| Formula | Space group | System | Theory | Remark | Result |
|---|---|---|---|---|---|
| Cs2AgRhF6 | Fm-3m | (110) surface, 6.2 Å film | HSE06 | - | electron affinity 3.13 eV |
| Hf6SiBi2 | P31m | neutral Bi vacancy, 27-atom cell, from the pure elements | OFR2 | doubtful: it includes the strain energy of another functional's geometry | defect formation energy 3.22 eV |
| MgPtAs | F-43m | - | LDA | - | calculated band gap 0.00 eV |
| Mo3S3SeTe2 | Cm | - | HSE06+D3 | - | calculated smallest direct gap 1.499 eV; hole mass (harmonic mean over directions) 0.956 m_e |